First-principles data

## SnSi3C4 (P3m1)
DFT (PBEsol) results
energy of formation: 0.11 eV/atom

## Pt6NiPdSi8 (Pm)
revPBE results
remark: doubtful: it includes the strain energy of another functional's geometry
energy of formation: -0.60 eV/atom

## LaYO2H2 (P4/nmm)
DFT-LDA results
remark: doubtful: it includes the strain energy of another functional's geometry
energy of formation: -2.49 eV/atom

## In2PSb (P3m1)
WC results
remark: doubtful: it includes the strain energy of another functional's geometry
energy of formation: -0.07 eV/atom

## AlIn3Sb2Bi2 (Fmm2), nanosheet, 1 layer
vdW-DF2 results
remark: doubtful: it includes the strain energy of another functional's geometry
energy of formation: 0.27 eV/atom

## CoCu5S8 (R-3m)
SevenNet-0 (machine-learned potential) results
energy of formation: -0.12 eV/atom

## HfGeO4 (Cmmm)
DFT (PBEsol) results
remark: doubtful: it includes the strain energy of another functional's geometry
energy of formation: -2.64 eV/atom

## CdMgSSe (R3m)
SevenNet-l3i5+D3(BJ) (machine-learned potential) results
energy of formation: -0.96 eV/atom